First-principles data

- clean (0001) surface of ruthenium, bis(cyclopentadienyl)cobalt adsorbed on a full inhibitor layer of aniline (bound by aniline → C6H6N* + ½ H2; 1.9 per nm²), less one molecule per cell,, 1.57 nm² cell: r²SCAN+rVV10 closest C···Ru contact, C of the molecule to Ru of the surface 2.26 angstrom, height of the precursor's Co relative to the undisturbed layer's topmost non-H atom 1.8 angstrom, Q_Bader(adsorbate) -0.19 e